r2SCAN+rVV10 predicts that one Ne atom in TiO2 glass (remark: not checked against measurements; a learned potential made the glass; in some cells the barrier is only a lower bound for its path, or the top is approximate, as no saddle converged) has a barrier to permeation (highest point of the easiest path through the glass, relative to the free gas, median over 5 cells) of 1.94 eV, a barrier to permeation with zero-point energy (highest point of the easiest path through the glass, relative to the free gas, median over 5 cells) of 1.97 eV, a barrier to diffusion (highest point of the easiest path through the glass, relative to the lowest site, median over 5 cells) of 1.78 eV and a barrier to diffusion with zero-point energy (highest point of the easiest path through the glass, relative to the lowest site, median over 5 cells) of 1.78 eV.

r2SCAN predicts that an O atom (bonded to 2 In and 1 Zn; 2.08 Å from the defect) at an O vacancy holding one H (charge -1; as H on metal; the missing O was bonded to 1 In and 2 Zn; nearest metals In at 1.7 Å, Zn at 1.8 Å, Zn at 1.9 Å, Zn at 2.5 Å and Zn at 3.2 Å) in amorphous InGaZnO4 of low density (5.24 g/cm³) (remark: such values missed their lab check; a learned potential made the glass; metals trap two of the electrons, and in HSE06 such forms are almost never as stable as charge +1) has a quadrupole coupling C_Q of ¹⁷O of 2.96 MHz and a field-gradient asymmetry η of 0.71.

r2SCAN+rVV10 gives C2H4 on an initially clean (110) surface of NiAl (coverage 1.08 per nm², intact) a shortest bond from adsorbate C to surface Ni of 2.07 Å, a largest change in C-C bond length on adsorption of 0.092 Å and a largest change in C-H bond length on adsorption of 0.004 Å.

binary-encounter-Bethe (BEB) theory on Hartree-Fock orbitals with an ωB97M-V threshold predicts that gaseous TaH2Cl (name: chlorodihydridotantalum) (remark: not checked against measurements; Hartree-Fock's electronic state may differ from DFT's) has a peak total electron-impact ionization cross section of 9.36 Å² and an electron energy at the peak of the ionization cross section of 64 eV.